Calculated properties

compound & case & theory & vacuum work function [eV] \\
\hline
AuAl2 & (311) film, about 13 Å thick & DFT-PBEsol & 4.65 \\
CoAu2Zn5 & (100) film, about 8 Å thick, orientation given in the ordered crystal's axes, with silver in place of the outermost gold & DFT-PBEsol & 4.51 \\